DFT results

## (110) clathrate-I Si surface, terminated by 2 Si, with 2 Si, Si and Si beneath, from the bulk band edges
hybrid DFT (HSE06) results
E$_{vac}$ − E$_{VBM}$: 5.43 eV
experiment: Si (Fd-3m): ionisation energy 5.3 eV (single crystal, (110) face, clean reconstructed surface)

## (110) ordered MgSnAs$_{1.5}$P$_{0.5}$ surface (#5), terminated by a half layer of As, with Mg beneath, from the bulk band edges
r2SCAN+rVV10 results
E$_{vac}$ − E$_{VBM}$: 4.66 eV

## (100) Hf$_{3}$N$_{4}$ surface (#12), terminated by a half layer of Hf, with N beneath, from the bulk band edges
DFT (r2SCAN) results
E$_{vac}$ − E$_{VBM}$: 2.37 eV

## spurrite Ca$_{5}$Si$_{2}$O$_{8}$(CO$_{3}$), (100) face, O-terminated, with C beneath, from the bulk band edges
hybrid DFT (HSE06) results
E$_{vac}$ − E$_{VBM}$: 7.42 eV

## (010) CsKMo$_{3}$O$_{10}$ surface (#2), K-terminated, with O beneath, from the bulk band edges
hybrid DFT (HSE06) results
E$_{vac}$ − E$_{VBM}$: 7.20 eV

## (021) Mn$_{2}$Nb$_{2}$O$_{7}$ surface (#12), O-terminated, with O beneath, from the bulk band edges
r2SCAN+U results
E$_{vac}$ − E$_{VBM}$: 7.08 eV

## (100) Ba$_{2}$Ca$_{2}$Bi$_{2}$O surface (#139), Ba$_{2}$Ca$_{2}$Bi$_{2}$O-terminated, with Ba$_{2}$Ca$_{2}$Bi$_{2}$O beneath, from the bulk band edges
hybrid DFT (HSE06) results
E$_{vac}$ − E$_{VBM}$: 3.47 eV

## Sr2ZrTe4 (Pbam), (201) surface, ending in Sr over Te, from the bulk band edges
hybrid DFT (HSE06) results
E$_{vac}$ − E$_{VBM}$: 4.30 eV

## (110) Tl$_{2}$CdSnTe$_{4}$ surface (#121), terminated by a half layer of Tl, with Te beneath, from the bulk band edges
r2SCAN+rVV10 results
E$_{vac}$ − E$_{VBM}$: 4.36 eV

## (101) ScAsS surface (#62), Sc-terminated, with S beneath, from the bulk band edges
DFT (r2SCAN) results
E$_{vac}$ − E$_{VBM}$: 4.22 eV

## (20-1) ordered CuAlTe$_{0.5}$Se$_{1.5}$ surface (#5), Se-terminated, with Al beneath, from the bulk band edges
hybrid DFT (HSE06) results
E$_{vac}$ − E$_{VBM}$: 5.89 eV

## (001) Sm$_{3}$OsO$_{7}$ surface (#63), terminated by 2 O, with SmOs beneath, from the bulk band edges
DFT (r2SCAN) results
remark: 4f levels left out
E$_{vac}$ − E$_{VBM}$: 5.31 eV

## (110) columbite-type NiV$_{2}$O$_{6}$ surface, VO-terminated, with O beneath, from the bulk band edges
hybrid DFT (HSE06) results
E$_{vac}$ − E$_{VBM}$: 9.10 eV

## (11-1) Cu$_{3}$TiO$_{4}$ surface (#10), O-terminated, with O and Cu$_{3}$Ti beneath, from the bulk band edges
r2SCAN+U results
E$_{vac}$ − E$_{VBM}$: 4.99 eV

## (101) anticotunnite Li$_{2}$O surface, Li$_{2}$O-terminated, with Li beneath, from the bulk band edges
DFT (r2SCAN) results
remark: The electron affinity lies outside the usual range, so it may be wrong
E$_{vac}$ − E$_{VBM}$: 2.65 eV

## Nd3ReO7 (Cmcm), (101) surface, ending in O over O and O, from the bulk band edges
DFT (r2SCAN) results
remark: 4f levels left out
E$_{vac}$ − E$_{VBM}$: 3.78 eV

## (101) chalcopyrite CuAlSe$_{2}$ surface (#122), Se-terminated, with Al, Se and Al beneath, from the bulk band edges
hybrid DFT (HSE06) results
E$_{vac}$ − E$_{VBM}$: 6.01 eV

## SrIr2P2 (P3221), (10-10) surface, ending in P over Sr, from the bulk band edges
DFT (r2SCAN) results
E$_{vac}$ − E$_{VBM}$: 3.33 eV

## C10H18O4Sn2 (P-1), (01-1) surface, ending in H over 2 H (out of 3 H), C, half a plane of H, Sn, HC, H (out of 3 H), C, H, 2 H and H, from the bulk band edges
hybrid DFT (HSE06) results
E$_{vac}$ − E$_{VBM}$: 5.37 eV

## (20-1) Ti$_{3}$V$_{2}$O$_{9}$ surface (#15), O-terminated, with Ti, O, O, O, Ti, O, V$_{2}$O, O, Ti, O, O, O, Ti, O, O and O beneath, from the bulk band edges
hybrid DFT (HSE06) results
E$_{vac}$ − E$_{VBM}$: 6.43 eV

## (110) stannite-type Cu$_{2}$CdGeTe$_{4}$ surface, Te-terminated, with 2 Cu beneath, from the bulk band edges
r2SCAN+rVV10 results
E$_{vac}$ − E$_{VBM}$: 5.22 eV

## (110) olivine-type NaYGeO$_{4}$ surface, terminated by 2 O, with GeO$_{2}$ beneath, from the bulk band edges
DFT (r2SCAN) results
E$_{vac}$ − E$_{VBM}$: 6.84 eV

## Sr2AgAuO4 (C2/m), (010) surface, ending in O over 2 Sr, from the bulk band edges
hybrid DFT (HSE06) results
E$_{vac}$ − E$_{VBM}$: 4.18 eV

## (001) SbS$_{2}$ surface (#12), Sb-terminated, with S beneath, from the bulk band edges
r2SCAN+rVV10 results
E$_{vac}$ − E$_{VBM}$: 4.89 eV